DFT results

r²SCAN run on Zr2Ni2Ag (space group P4/mbm), (100) surface, no spin finished: work function = 4.16 eV
r2SCAN+rVV10 run on Hg2CdSe2S (space group Cmc21) finished: bulk modulus = 56 GPa
r²SCAN run on Ni4ZnGa3 (space group R3) finished: root-mean-square Fermi velocity = 4.08 10⁵ m/s, plasma frequency along a = 4.60 eV, plasma frequency along b = 4.60 eV, plasma frequency along c = 4.53 eV
r2SCAN+rVV10 run on Cs3P2 (space group C2/c), (010)-oriented surface finished: surface energy = 0.31 J/m²
r²SCAN run on YNi5B2 (space group Immm) finished: density = 7.61 g/cm³, energy above competing phases = 19 meV/atom, cohesive energy = 5.40 eV/atom, states at Fermi level = 0.49 per eV per atom
r²SCAN run on chalcopyrite ZnSiP2, (110)-oriented surface (remark: on (110), nearest to P and Si) finished: barrier to splitting adsorbed H2 in r2SCAN = 0.68 eV, barrier to splitting gaseous H2 in r2SCAN = 0.628 eV, transition-state energy for splitting H2 in r2SCAN = 0.63 eV
the study of doping limits (r2SCAN, against HSE06's band edges) run on ordered CdTe0.2S0.8 (space group I-4m2) finished: n-type doping limit below the conduction-band bottom = -0.58 eV, p-type doping limit above the valence-band top = -0.28 eV, lower doping limit = -0.58 eV
RPBE run on ScIn2 (space group Cmmm), (131) surface finished: adsorption energy of H by RPBE = -0.45 eV, adsorption energy of OH by RPBE = -1.59 eV, adsorption energy of H less that of OH by RPBE = 1.13 eV